[MACE-MPA-0 (machine-learned potential)] BiMgAu (space group P3m1): shear modulus (Hill average) = 8.13 GPa, Young's modulus (Hill average) = 23.04 GPa, elastic constant C11 = 80.94 GPa, elastic constant C12 = 40.81 GPa, elastic constant C13 = 34.26 GPa, elastic constant C33 = 49.36 GPa
[PET-OMat-S (machine-learned potential)] CoBaNaH6 (space group F-43m): shear modulus (Hill average) = 13.47 GPa, Young's modulus (Hill average) = 35.65 GPa, elastic constant C11 = 58.87 GPa, elastic constant C12 = 20.88 GPa, elastic constant C44 = 10.68 GPa, Poisson's ratio (Hill average) = 0.323
[EAM (force field)] Pt4Co3Fe3 (space group P3m1): shear modulus (Hill average) = 54.52 GPa, Young's modulus (Hill average) = 149.9 GPa, elastic constant C11 = 272.0 GPa, elastic constant C12 = 189.4 GPa, elastic constant C13 = 143.4 GPa, elastic constant C33 = 301.3 GPa
[MACE-MPA-0 (machine-learned potential)] ZnAl5Ag12 (space group P-62m): shear modulus (Hill average) = 32.14 GPa, Young's modulus (Hill average) = 85.91 GPa, elastic constant C11 = 139.0 GPa, elastic constant C12 = 70.11 GPa, elastic constant C13 = 60.97 GPa, elastic constant C33 = 128.1 GPa
[DFT (LDA)] TiOF2 (space group Cmmm), on the lattice of NbOF2: shear modulus (Hill average) = 63.43 GPa, Young's modulus (Hill average) = 150.4 GPa, elastic constant C11 = 196.0 GPa, elastic constant C12 = 2.95 GPa, elastic constant C13 = 3.89 GPa
[MACE-MPA-0 (machine-learned potential)] Ir3SiO8 (space group Immm): shear modulus (Hill average) = 68.30 GPa, Young's modulus (Hill average) = 188.2 GPa, Poisson's ratio (Hill average) = 0.378, longitudinal speed of sound in a polycrystal = 5.957 km/s, transverse speed of sound in a polycrystal = 2.643 km/s, elastic Debye temperature = 407.2 K
[DFT-r2SCAN] monteponite (CdO): shear modulus (Hill average) = 52.12 GPa, Young's modulus (Hill average) = 140.1 GPa, elastic constant C11 = 220.2 GPa, elastic constant C12 = 114.2 GPa, elastic constant C44 = 51.55 GPa, Poisson's ratio (Hill average) = 0.344
[SevenNet-l3i5 (machine-learned potential)] Ir3Cd7 (space group Im-3m): shear modulus (Hill average) = 20.58 GPa, Young's modulus (Hill average) = 56.88 GPa, elastic constant C11 = 123.2 GPa, elastic constant C12 = 59.21 GPa, elastic constant C44 = 15.19 GPa, Poisson's ratio (Hill average) = 0.382